Simulation summary

| Crystal | System | Theory | Remark | Initial-state O 1s binding-energy shift (relative to its element's mean in the defect-free film) [eV] | Initial-state O 1s binding-energy shift (relative to the same atom without the defect) [eV] |
|---|---|---|---|---|---|
| amorphous InGaZnO4 of low density (5.24 g/cm³) | O atom (bonded to 1 In and 2 Ga; 2.90 Å from the defect) at an O vacancy holding one H (charge +1; as H on metal; the missing O was bonded to 2 In and 1 Ga; nearest metals Ga at 1.8 Å, In at 2.3 Å, In at 2.4 Å, Ga at 3.3 Å and In at 3.4 Å) | r²SCAN | not checked against measurements; a learned potential made the glass; without the cell's charged background, about 0.2 eV higher per unit of positive charge; with the core hole its sign may differ | -0.02 | -0.12 |